Simulation summary

amorphous form of InGaZnO₄, Ga atom (bonded to 4 O; 3.40 Å from the defect) at interstitial H (charge -1; as H on metal; nearest metals In at 1.9 Å, In at 2.2 Å, Ga at 2.6 Å, Ga at 2.6 Å and Zn at 2.8 Å) / r²SCAN (remark: such values missed their lab check; a learned potential made the glass; usually not the lowest form at this charge; the sign means little, as η is near 1) / C_Q(⁷¹Ga) -20.3 MHz / EFG tensor asymmetry 0.93
amorphous In-Ga-Zn oxide (In:Ga:Zn = 1:3:2), Ga atom (bonded to 5 O at 1.81 to 2.04 Å), defect-free, quenched sample 7 / LAK on r2SCAN geometries (remark: such values missed their lab check; a learned potential made the glass) / C_Q(⁷¹Ga) -15.4 MHz
amorphous Ga2O3, Ga atom (neighbours O at 1.87, 1.89, 2.01 and 2.04 Å; H at 1.65 Å; nearest metal Ga at 2.79 Å; 1.65 Å from the defect) at an O vacancy holding one H (charge +1; as H on metal; the missing O was bonded to 3 Ga; nearest metals Ga at 1.8 Å, Ga at 2.0 Å, Ga at 2.9 Å, Ga at 3.0 Å and Ga at 3.4 Å) / HSE06 on r2SCAN geometries (remark: such values missed their lab check; a learned potential made the glass) / C_Q(⁷¹Ga) -25.1 MHz / EFG tensor asymmetry 0.29